Computed values

Crystal	Space group	System	Theory	Remark	Computed band-gap energy [eV]	measured
TaNb	P4/nmm	-	LDA	-	0.00	-
CoNb2O6 (cobalt(II) niobate)	P4_2/mnm	-	evGW0@r2SCAN	-	2.35	-
Hf3ZrNi4Ga2Sb2	C2	uniaxial [001] strain of +2.4%	HSE06	-	0.56	-
D03-ordered triiron aluminide	-	biaxially strained by -1% in the (111) plane	HSE06	-	0.00	unstrained Fe3Al (Fm-3m): band gap 0 eV (metallic, no gap)
C17H15NO4	P1	-	HSE06+D3(BJ)	-	3.52	-
Rb4ZrTiAs4	I222	on the lattice of Rb4ZrTiSb4	r2SCAN+SOC	-	0.81	-
BaMgZn2	R3m	+1% uniaxial strain along [0001]	PBEsol	-	0.00	-
CoAu3Al4	P-3m1	-	r2SCAN	-	0.00	-
CaCo2Si2	I4/mmm	-	MS0	-	0.00	-
La7YO12	Pm	-	HSE06	-	3.76	-
C18H8N4O2	P2_1/c	-	LAK	-	1.69	-
Sc6Zr3SO2	C2/m	+4.5% shear deformation between [001] and [010]	HISS+SOC	-	0.00	-
TaCoCu4	F-43m	-	WC	-	0.00	-
CdHg3BeTe5	R3m	-	r2SCAN	doubtful: the gap is so narrow that the bands may be crossed or inverted	0.13	-
Ni5SnAs2	Immm	-	HSE06	-	0.00	-
Pb4Nb2O9	P6_3/m	in the unit cell of Ba4Nb2O9	PBEsol	-	2.53	-
Ni6AlGaSi4	P6/mmm	-	PBEsol+SOC	-	0.00	-
C4H4O2	P2_1	biaxially strained by +1% in the (001) plane	PBEsol+D3	-	3.60	-
Al4ZrTi2O12	R-3	+1.5% uniaxial strain along [11-20]	HSE06	-	4.71	-
Ba3FeSn2O9	P-3m1	P = 2.5 GPa	HSE06	-	0.00	-
Sc5MnPd4	P4/mmm	-	HISS	-	0.00	-
Pd2Pt6Si	Immm	-	rMS-RPBEl	-	0.00	-
NiAl2Cu3	Pmmm	-	LDA	-	0.00	-
BaCaScNbO6	R3	in the unit cell of BaSrScNbO6	HSE06	-	4.66	-